First-principles data

Formula; Symmetry; Case; Theory; Result
CuAu-ordered GaSb0.5As0.5; -; -; optB88-vdW; lowest ω_opt(Γ) (< 0 if imaginary) 73.00 cm^-1
AlPtTa3Nb3; R3; +1.5% biaxial strain in the (0001) plane; DFT-r2SCAN; "cell length a 7.427 Å; c-axis lattice parameter 8.828 Å; density 12.33 g/cm3; average nearest-neighbor distance 2.659 Å; distance from platinum to the closest atom in its first coordination shell 2.869 Å; maximum first-shell bond length around platinum 2.928 Å"